{"formula": "CaTiAs₂", "sg": "R3̄m, No. 166", "case": "(101̄4)-oriented surface", "xc": "DFT (r2SCAN)", "work function [eV]": 4.14}
{"formula": "RuIr₂", "sg": "P3̄m1, No. 164", "case": "(0001)-oriented surface", "xc": "DFT (r2SCAN)", "work function [eV]": 5.28}
{"formula": "La₅Bi₄Se", "sg": "Immm, No. 71", "case": "(105)-oriented surface", "xc": "DFT-PBEsol", "work function [eV]": 3.50}
{"formula": "AgTe₃", "sg": "Im3̄m, No. 229", "case": "(211)-oriented surface", "xc": "DFT (r2SCAN)", "work function [eV]": 4.80}
{"formula": "HfCuSi", "sg": "Pnma, No. 62", "case": "(013)-oriented surface", "xc": "DFT (r2SCAN)", "work function [eV]": 4.20}
{"formula": "HfTi₂C", "sg": "Cmmm, No. 65", "case": "(130)-oriented surface", "xc": "DFT (r2SCAN)", "work function [eV]": 4.24}
{"formula": "Mg3Au2Zn", "sg": "Cmmm", "case": "(111) surface", "xc": "DFT (r2SCAN)", "work function [eV]": 3.91}
{"formula": "Hf₂Si", "sg": "I4/mcm, No. 140", "case": "(103)-oriented surface", "xc": "r2SCAN+rVV10", "work function [eV]": 3.86}
{"formula": "Ti6O", "sg": "P-31c", "case": "(0001) surface", "xc": "DFT (r2SCAN)", "work function [eV]": 4.29}
{"formula": "USi₃", "sg": "Pm3̄m, No. 221", "case": "(110)-oriented surface", "xc": "DFT (r2SCAN)", "work function [eV]": 4.11}
{"formula": "Dy₃CuO", "sg": "Cmcm, No. 63", "case": "(023)-oriented surface", "xc": "DFT (r2SCAN)", "work function [eV]": 3.36}
{"formula": "Tm₂Hg", "sg": "I4/mmm, No. 139", "case": "(110)-oriented surface", "xc": "r2SCAN+rVV10", "work function [eV]": 3.41}
{"formula": "ScGe₂", "sg": "Cmcm, No. 63", "case": "(061)-oriented surface", "xc": "DFT (LDA)", "work function [eV]": 4.20}
{"formula": "CaGaGe", "sg": "P6₃/mmc, No. 194", "case": "(101̄4)-oriented surface", "xc": "DFT (r2SCAN)", "work function [eV]": 3.85}
{"formula": "LiCaZn", "sg": "C2/m, No. 12", "case": "(001)-oriented surface", "xc": "DFT (r2SCAN)", "work function [eV]": 2.77}
{"formula": "Mg₂Hg", "sg": "Pnma, No. 62", "case": "(101)-oriented surface", "xc": "r2SCAN+rVV10", "work function [eV]": 3.77}